Simulation summary

crystal, symmetry, system, theory, result
Li2In2TeS3, C2, -, r2SCAN+rVV10, formation energy from the elements -1.01 eV/atom
Sc2MgTiB4N2, "R3m, rhombohedral", spin-orbit: if heavy, r2SCAN, "300 K resistivity of 8-nm-wide square nanowires from r2SCAN, corrected for spin-orbit interaction where applicable 39.5 μΩ-cm"